{"compound": "CaPdPb", "space_group": "P-62m", "method": "PBEsol+SOC", "intraband plasma frequency Ω_p [eV]": 3.1, "root mean square electron velocity on the Fermi surface [×10⁶ m/s]": 0.46, "ω_log [meV]": 8.7, "Allen–Dynes root-mean-square phonon frequency ω_2 [meV]": 12, "λ⟨ω²⟩ [meV²]": 45, "median phonon energy weighted by α²F(ω)/ω [meV]": 8.8}
{"compound": "tetragonal ZrTe4", "space_group": "P4/mcc", "method": "PBEsol+SOC", "intraband plasma frequency Ω_p [eV]": 2.2, "root mean square electron velocity on the Fermi surface [×10⁶ m/s]": 0.44, "ω_log [meV]": 11, "Allen–Dynes root-mean-square phonon frequency ω_2 [meV]": 14, "λ⟨ω²⟩ [meV²]": 53, "median phonon energy weighted by α²F(ω)/ω [meV]": 13}
{"compound": "hexagonal AlB2", "space_group": "P6/mmm", "method": "r²SCAN", "plasma frequency along the a axis [eV]": 8.4, "ħω_p,c [eV]": 10}
{"compound": "tetragonal In2Pd8Se", "space_group": "P4/mmm", "method": "r²SCAN", "intraband plasma frequency Ω_p [eV]": 3.0, "root mean square electron velocity on the Fermi surface [×10⁶ m/s]": 0.44, "Fermi-level density of states g(E_F) summed over spin [per eV per atom]": 0.28, "electron–phonon coupling constant λ": 0.20, "electron-phonon coupling parameter for transport": 0.19, "median phonon energy weighted by α_tr²F(ω)/ω [meV]": 12}
{"compound": "cubic Ti2C", "method": "r²SCAN", "intraband plasma frequency Ω_p [eV]": 2.7, "root mean square electron velocity on the Fermi surface [×10⁶ m/s]": 0.31, "Fermi-level density of states g(E_F) summed over spin [per eV per atom]": 0.39, "electron–phonon coupling constant λ": 0.18, "electron-phonon coupling parameter for transport": 0.22, "median phonon energy weighted by α_tr²F(ω)/ω [meV]": 32}
{"compound": "tetragonal Sn2CuZr", "space_group": "P4/nmm", "method": "PBEsol+SOC", "plasma frequency along the a axis [eV]": 4.5, "ħω_p,c [eV]": 3.5}
{"compound": "tetragonal Al3AuY", "space_group": "I4mm", "method": "PBEsol+SOC", "plasma frequency along the a axis [eV]": 4.4, "ħω_p,c [eV]": 3.1}
{"compound": "tetragonal CuSr2O4", "space_group": "I4/mmm", "method": "r²SCAN", "intraband plasma frequency Ω_p [eV]": 3.4, "root mean square electron velocity on the Fermi surface [×10⁶ m/s]": 0.61, "ω_log [meV]": 41, "Allen–Dynes root-mean-square phonon frequency ω_2 [meV]": 46, "λ⟨ω²⟩ [meV²]": 550, "median phonon energy weighted by α²F(ω)/ω [meV]": 46}